Computed values

InSn2I5 (I4/mcm) by r2SCAN+rVV10 → magnetic moment 0.00 μB per atom
Cs2SBr4 (No. 123), gap: HSE06, wavelength: 589, thickness: 500 by r2SCAN with spin-orbit coupling, by independent particles and with the shift to HSE06's gap, at 589 nm → refractive index at 589 nm, if that lies below the direct gap with spin-orbit coupling 2.06, birefringence at 589 nm, if that lies below the direct gap with spin-orbit coupling 0.611